Formula	Symmetry	Case	Functional	Remark	Energy of formation [eV/atom]	expt.
rhombohedral ScAlO3	R3c	-	LDA	-	-3.65	-
GeIn2Te4	R-3m	-	LDA	-	-0.21	-
tetragonal RhCuAl4	I422	-	PBEsol	-	-0.44	-
trigonal GeSi9C2	P3m1	-	PBEsol	-	0.34	-
HfZrSeSO4	-	2D sheet	PBE	-	-2.19	-
M-type LuTaO4	-	-	PBE	-	-3.28	-
orthorhombic Ca12Si3GeO4	Pmm2	-	rSCAN	doubtful: it includes the strain energy of another functional's geometry	-1.67	-
orthorhombic IrCoPd2As2	Pmn2_1	-	PBE	-	-0.26	-
tetragonal KO4Br	I4_1/a	-	RPBE	doubtful: it includes the strain energy of another functional's geometry	-0.14	KO4Br (Pnma): formation enthalpy = -287 kJ/mol (298 K)
monoclinic TaSn2S3Se3	Cm	-	PBE+D3(BJ)	-	-0.59	-
HfZrH4	Imma	-	r2SCAN	-	-0.59	-
In5GaSbAs5	Cm	-	PBEsol	-	-0.17	-